hydroxylated α-cristobalite SiO2(101) (single silanols, 4.9 OH/nm²), surface O atom (bonded to Si, and to W of the adsorbate; 0.1 Å above the adsorbate-free surface's top heavy atom) beside the adsorbed product of the step O-H* + WF6 → O-WF5* + HF, at a coverage of 0.61/nm²
functional: r²SCAN on r²SCAN+rVV10 geometries
remark: the product may have lower forms
Bader charge on O in the ground state: -1.26 e
final-state partial charge on O from Bader analysis, including the charge of the core hole: -0.77 e

hydroxylated monoclinic HfO2(-111) surface (2.3 terminal OH/nm², 2.3 bridging OH/nm²), surface O atom (bonded to Hf, and to Si of the adsorbate; accepting an H bond from O; level with the adsorbate-free surface's top heavy atom) beside the adsorbed product of the step O-H* + SiCl4 → O-SiCl3* + HCl, at a coverage of 0.76/nm²
functional: r²SCAN on r²SCAN+rVV10 geometries
remark: the product may have lower forms
Bader charge on O in the ground state: -1.46 e
final-state partial charge on O from Bader analysis, including the charge of the core hole: -0.85 e

Al2O3 (amorphous, 7.2 surface OH per nm²), surface O atom (bonded to H and 2 Al; donating an H bond to O; 2.5 Å below the adsorbate-free surface's top heavy atom) beside the adsorbed product of the step O-H* + HfCl4 → O-HfCl3* + HCl, at a coverage of 0.90/nm²
functional: r²SCAN on r²SCAN+rVV10 geometries
remark: one small patch, and a learned potential made the glass; the surface is metastable, as it has a lower form; the product may have lower forms
Bader charge on O in the ground state: -1.55 e
final-state partial charge on O from Bader analysis, including the charge of the core hole: -0.91 e